DFT results

| Crystal | Space group | Theory | Result | measured |
|---|---|---|---|---|
| Ni5Cu3In4 | No. 156 | PBEsol | volume 13.7 Å³/atom | - |
| α-AlF3 | No. 167 | HSE06@PBE | calculated smallest direct gap 9.887 eV | band gap = 11.0 eV (approximate value) |